At the r²SCAN+rVV10 level, the reaction Ru(tmm)(CO)3 → Ru(tmm)(CO)2* + CO* (Ru(tmm)(CO)3 = tricarbonyl(trimethylenemethane)ruthenium) at a full inhibitor layer of FC6H4NH2 (bound by FC6H4NH2 → C6H5NF* + ½ H2; 2.5 per nm²), less one molecule per cell, on bare Ru(0001) (1.57 nm² cell) shows a reacting Ru-C distance at the transition state (shorter of two) of 2.00 Å and a reacting Ru-C distance at the transition state (longer of two) of 2.64 Å.